Computed values

CO2 adsorbed on Ru(10-11) by detailed balance with unit sticking on optB88-vdW//rev-vdW-DF2 (remark: the same calculation in rev-vdW-DF2 missed its lab check on binding energies) → log10 of the rate constant for desorption in s⁻¹ at 200 °C 8.1, log10 of the rate constant for desorption in s⁻¹ at 300 °C 9.6, log10 of the rate constant for desorption in s⁻¹ at 400 °C 10.5
SiBr4 adsorbed on Si-terminated NbSi2(10-12) by detailed balance with unit sticking on r2SCAN+rVV10//rev-vdW-DF2 (remark: the same calculation in rev-vdW-DF2 missed its lab check on binding energies) → log10 of the rate constant for desorption in s⁻¹ at 200 °C 11.8, log10 of the rate constant for desorption in s⁻¹ at 300 °C 12.5, log10 of the rate constant for desorption in s⁻¹ at 400 °C 13.0
Al(N(CH3)2)2Br surface species on the Al-terminated (110) facet of Al3Ti by detailed balance with unit sticking on RPBE//rev-vdW-DF2 (remark: the same calculation in rev-vdW-DF2 missed its lab check on binding energies) → log10 of the rate constant for desorption in s⁻¹ at 200 °C 6.6, log10 of the rate constant for desorption in s⁻¹ at 300 °C 8.9, log10 of the rate constant for desorption in s⁻¹ at 400 °C 10.5
AlCl adsorbate on the Al/Rh-terminated RhAl(110) facet by detailed balance with unit sticking on rev-vdW-DF2 (remark: this method missed its lab check on binding energies) → log10 of the rate constant for desorption in s⁻¹ at 200 °C -15.7, log10 of the rate constant for desorption in s⁻¹ at 300 °C -10.2, log10 of the rate constant for desorption in s⁻¹ at 400 °C -6.4
CH2CNH adsorbed on Ni/Si-terminated NiSi(111) by detailed balance with unit sticking on r2SCAN+rVV10//rev-vdW-DF2 (remark: the same calculation in rev-vdW-DF2 missed its lab check on binding energies) → log10 of the rate constant for desorption in s⁻¹ at 200 °C -11.9, log10 of the rate constant for desorption in s⁻¹ at 300 °C -6.5, log10 of the rate constant for desorption in s⁻¹ at 400 °C -2.8
MoO2Cl adsorbate on Mo(111) by detailed balance with unit sticking on optB88-vdW//rev-vdW-DF2 (remark: the same calculation in rev-vdW-DF2 missed its lab check on binding energies) → log10 of the rate constant for desorption in s⁻¹ at 200 °C -52.9, log10 of the rate constant for desorption in s⁻¹ at 300 °C -40.3, log10 of the rate constant for desorption in s⁻¹ at 400 °C -31.5
SiH3CH2CHCH2 adsorbed on Si-terminated PtSi(011) (axes b < a < c) by detailed balance with unit sticking on r2SCAN+rVV10//rev-vdW-DF2 (remark: the same calculation in rev-vdW-DF2 missed its lab check on binding energies) → log10 of the rate constant for desorption in s⁻¹ at 200 °C -2.6, log10 of the rate constant for desorption in s⁻¹ at 300 °C 1.0, log10 of the rate constant for desorption in s⁻¹ at 400 °C 3.5
cyclo[C(CH2CH3)(SiH3)CHCHCHCH] adsorbate on the Si-terminated (111) surface of CoSi2 by detailed balance with unit sticking on r2SCAN+rVV10//rev-vdW-DF2 (remark: the same calculation in rev-vdW-DF2 missed its lab check on binding energies) → log10 of the rate constant for desorption in s⁻¹ at 200 °C 11.1, log10 of the rate constant for desorption in s⁻¹ at 300 °C 12.0, log10 of the rate constant for desorption in s⁻¹ at 400 °C 12.7